First-principles data

## 3C-SiC (F-43m), phosphorus at an interstitial site, in the q = +1 charge state
DFT (PBEsol) results
remark: from a small supercell, whose images affect the defect strongly
on-site force constant of P along the softest direction: 14.6 eV/Å²
intermediate principal on-site spring constant k_mid of phosphorus: 22.6 eV/Å²
maximum principal value of the onsite force-constant tensor Φ_ii of the phosphorus atom: 25.6 eV/Å²